Calculated properties

compound	method	remark	result
largely disordered AlZr/amorphous HfO2 stack, with 7 O/nm² at the interface	r2SCAN meta-GGA	a learned potential made the glass	work function of the parted electrode 3.718 eV
Ag3Al/amorphous HfSiO4 stack	r2SCAN meta-GGA	a learned potential made the glass	work function of the parted electrode 4.160 eV; unrelaxed work of separation 0.488 J/m²
crystalline TaAlN2/amorphous HfO2 stack, with 4.5 O/nm² at the interface	r2SCAN meta-GGA	a learned potential made the glass	work function of the parted electrode 5.975 eV
Re3In on amorphous ZrO2	r2SCAN meta-GGA	a learned potential made the glass	work function of the parted electrode 4.302 eV; unrelaxed work of separation 0.884 J/m²
Hf/amorphous HfO2 stack	r2SCAN meta-GGA	a learned potential made the glass	work function of the parted electrode 3.558 eV; unrelaxed work of separation 3.943 J/m²
crystalline Re on amorphous ZrO2 with 4.5 O/nm² between them	r2SCAN meta-GGA	a learned potential made the glass	work function of the parted electrode 5.418 eV; unrelaxed work of separation 2.230 J/m²
crystalline Ru3Pb/amorphous Al2O3 stack, with 2 O/nm² at the interface	r2SCAN meta-GGA	a learned potential made the glass	work function of the parted electrode 4.502 eV; unrelaxed work of separation 1.152 J/m²
AuW/amorphous HfO2 stack	r2SCAN meta-GGA	a learned potential made the glass	work function of the parted electrode 4.584 eV; unrelaxed work of separation 0.936 J/m²
largely disordered AlAu/amorphous HfO2 stack, with 4.5 O/nm² at the interface	r2SCAN meta-GGA	a learned potential made the glass	work function of the parted electrode 4.986 eV
Mo3Mn/amorphous ZrO2 stack	r2SCAN meta-GGA	a learned potential made the glass	work function of the parted electrode 4.153 eV; unrelaxed work of separation 2.926 J/m²
crystalline Ta3MoN4/amorphous ZrO2 stack, with 2 O/nm² at the interface	r2SCAN meta-GGA	a learned potential made the glass	work function of the parted electrode 5.993 eV; unrelaxed work of separation 2.441 J/m²
largely disordered BaRu/amorphous ZrO2 stack, with 7 O/nm² at the interface	r2SCAN meta-GGA	a learned potential made the glass	work function of the parted electrode 2.679 eV
crystalline Cu3Ru on amorphous Al2O3 with 4.5 O/nm² between them	r2SCAN meta-GGA	a learned potential made the glass	work function of the parted electrode 5.903 eV; unrelaxed work of separation 2.305 J/m²
crystalline Tc3Ta/amorphous Al2O3 stack, with 7 O/nm² at the interface	r2SCAN meta-GGA	a learned potential made the glass	work function of the parted electrode 5.144 eV; unrelaxed work of separation 1.976 J/m²
largely disordered BaMo/amorphous ZrO2 stack, with 2 O/nm² at the interface	r2SCAN meta-GGA	a learned potential made the glass	work function of the parted electrode 2.553 eV; unrelaxed work of separation 3.126 J/m²
crystalline TaC/amorphous HfSiO4 stack, with 2 O/nm² at the interface	r2SCAN meta-GGA	a learned potential made the glass	work function of the parted electrode 5.490 eV; unrelaxed work of separation 2.598 J/m²
Co3Hf/amorphous ZrO2 stack	r2SCAN meta-GGA	a learned potential made the glass	work function of the parted electrode 3.924 eV; unrelaxed work of separation 3.070 J/m²
W3Cd/amorphous HfSiO4 stack	r2SCAN meta-GGA	a learned potential made the glass	work function of the parted electrode 3.981 eV; unrelaxed work of separation 0.911 J/m²
crystalline MoN/amorphous HfO2 stack, with 2 O/nm² at the interface	r2SCAN meta-GGA	a learned potential made the glass	work function of the parted electrode 4.918 eV; unrelaxed work of separation 3.378 J/m²
Au3La/amorphous HfO2 stack	r2SCAN meta-GGA	a learned potential made the glass	work function of the parted electrode 2.794 eV; unrelaxed work of separation 2.363 J/m²
Bi3Mn on amorphous Al2O3	r2SCAN meta-GGA	a learned potential made the glass	work function of the parted electrode 4.095 eV; unrelaxed work of separation 0.182 J/m²
crystalline Ta3Zr on amorphous ZrO2	r2SCAN meta-GGA	a learned potential made the glass	work function of the parted electrode 4.346 eV; unrelaxed work of separation 3.792 J/m²
crystalline Pt3Ni/amorphous ZrO2 stack	r2SCAN meta-GGA	a learned potential made the glass	work function of the parted electrode 5.581 eV; unrelaxed work of separation 1.284 J/m²
crystalline HfN/amorphous ZrO2 stack, with 2 O/nm² at the interface	r2SCAN meta-GGA	a learned potential made the glass	work function of the parted electrode 4.851 eV; unrelaxed work of separation 4.882 J/m²